MnH2I4 (P-1, #2) by HSE06 => maximum absolute site-projected moment within Mn spheres 4.61 μB
Ba2V5O8(PO4)4 (Cm, #8) by HSE06 => maximum absolute site-projected moment within V spheres 0.66 μB
K5PoO6 (C2/m, #12) by HSE06 => maximum absolute site-projected moment within O spheres 0.29 μB
Bi2FeO6 (P321, #150) by HSE06 => maximum absolute site-projected moment within Fe spheres 4.02 μB
NaCaUCl6 (P-31c, #163) by HSE06 => maximum absolute site-projected moment within U spheres 2.72 μB
Y2CrVO8 (F222, #22) by HSE06 => maximum absolute site-projected moment within Cr spheres 0.78 μB
K2Cu(SeO4)2 (P-1, #2) by HSE06 => maximum absolute site-projected moment within Cu spheres 0.76 μB
Ce4FeO10 (P2/c, #13) by HSE06 => maximum absolute site-projected moment within Fe spheres 3.96 μB, maximum absolute site-projected moment within O spheres 0.47 μB